DFT results

rhombohedral Sc₄PdAgGa₂ in R3̄m, #166 | r²SCAN | volume: 18.9 Å³ per atom
rhombohedral CrSnSe₃ in R3̄, #148 | r2SCAN+rVV10 shifted to the HSE06 gap | ordinary refractive index at 589 nm: 3.98 | n (E ∥ c, λ = 589 nm): 3.86
orthorhombic NiPd₄Ag₂ in Cmmm, #65 | r²SCAN | magnetic moment at the Ni site: 1.12 μ_B
ScVO4 in P21/c | r²SCAN | energy above hull (E_hull): 136 meV atom⁻¹ | cohesive energy per atom: 6.35 eV atom⁻¹ | D_calc: 4.11 g/cm^3; vs measured: ScVO4 (I41/amd): density 3600 kg/m³
monoclinic C₁₈H₁₄Cl₂CoN₄ in Pc, #7 | r2SCAN+rVV10 | EFG tensor eigenvalue V_zz for Co: -5.45 ×10²¹ V/m² | (V_xx − V_yy)/V_zz at the Co site: 0.59 | Co quadrupolar coupling magnitude: 55.4 MHz | position of the highest-frequency peak in the cobalt NQR spectrum: 11.4 MHz
trigonal HoFeTeO₆ in P3̄1c, #163 | HSE06 (remark: 4f levels left out) | calculated minimum direct energy gap: 3.92 eV | calculated energy gap including spin-orbit interaction: 3.88 eV
Ta3W2 in I4/mmm | r²SCAN | Drude plasma energy ħΩ_p: 6.99 eV | Fermi velocity v_F (rms): 6.09 ×10⁵ m/s | product of resistivity and mean free path: 6.62 ×10⁻¹⁶ Ω m² | minimum unscreened plasma frequency: 5.79 eV | maximum plasma frequency: 7.51 eV | ρλ along the most favorable axis: 5.70 ×10⁻¹⁶ Ω m²
orthorhombic Y₂Rh₂CuSi₃ in Amm2, #38 | r²SCAN | g(E_F): 0.37 per eV per atom
orthorhombic La₂AuIn₃ in Pmm2, #25 | r²SCAN | average QTAIM atomic volume of La: 24.5 Å3 | average QTAIM atomic volume of Au: 29.4 Å3 | average QTAIM atomic volume of In: 28.5 Å3
tetragonal Ra₂PtH₄ in I4/mmm, #139 | r²SCAN | EFG tensor eigenvalue V_zz for Ra: 7.41 ×10²¹ V/m² | (V_xx − V_yy)/V_zz at the Ra site: 0.00
triclinic C₂₁H₁₉N₃O₄ in P1, #1 | r2SCAN + SOC | r²SCAN bandgap including SOC: 3.22 eV
orthorhombic Y₃Pd₂Au in Cmmm, #65 | r²SCAN | ΔE_f: -0.89 eV atom⁻¹
monoclinic CdSnBr₄ in C2/m, #12 | r2SCAN+rVV10 shifted to the HSE06 gap | RI (long-wavelength limit): 2.18 | optical permittivity ε_opt: 4.74 | real refractive index (589 nm): 2.29 | long-wavelength birefringence: 0.095 | birefringence at 589 nm: 0.106 | Abbe coefficient: 14
orthorhombic Cu₅Sn in Cmmm, #65 | r²SCAN | reflectivity at 450 nm: 52 % | reflectivity at 550 nm: 57 % | reflectivity at 633 nm: 76 % | reflectivity at 650 nm: 77 %
monoclinic KVP₂O₇ in P2₁/c, #14 | r2SCAN+U | V quadrupolar coupling magnitude: 11.0 MHz | position of the highest-frequency peak in the vanadium NQR spectrum: 2.36 MHz
monoclinic Ag₂P₂O₇ in C2/c, #15 | HSE06 | largest absolute integrated magnetization in any Ag atomic sphere: 0.55 μ_B